First-principles data

Formula & Symmetry & Theory & Mixing energy relative to Mo$_2$STe$_3$ and Mo$_2$SSe$_3$ in the Pmn21 structure [meV atom⁻¹] \\
\hline
Mo4S2Te3Se3 & Pm & SCAN+rVV10 & 13.36 \\